{"compound": "SnFe₆Si", "space_group": "R3̄m, rhombohedral", "method": "WC", "density of states within about 0.2 eV of the Fermi level [states/eV per atom]": 0.755, "spin polarisation near the Fermi level [%]": -12.71, "largest spin moment on one atom [μB]": 2.477}
{"compound": "Zr₄TiHfSi₄", "space_group": "P4/m, tetragonal", "system": "(001) in-plane biaxial strain of +2%, no out-of-plane cell relaxation", "method": "rev-vdW-DF2", "density of states within about 0.2 eV of the Fermi level [states/eV per atom]": 0.916}
{"compound": "SnCu₂Pd₂", "space_group": "C2/m, monoclinic", "system": "under biaxial strain of +1% in the (001) plane", "method": "rev-vdW-DF2", "density of states within about 0.2 eV of the Fermi level [states/eV per atom]": 0.395}
{"compound": "SnZnCu₄", "space_group": "C2/m, monoclinic", "method": "r2SCAN", "density of states within about 0.2 eV of the Fermi level [states/eV per atom]": 0.243}